DFT results

silicon dangling bond with two O back-bonds and one Si back-bond near the SiO<sub>2</sub>/Si(111) interface, 1.4 Å into the amorphous SiO2 from interface 1, total charge +1, reaction: Si-H → bare Si + H in a nearby bond by r2SCAN (remark: one path at one site in one model; the same calculation in HSE06 missed its lab check) => energy of the transition state relative to the neutral passivated site alone and a hole at the valence-band edge of Si 2.96 eV, final-state total energy relative to the neutral passivated site plus a hole at the Si valence-band top 2.53 eV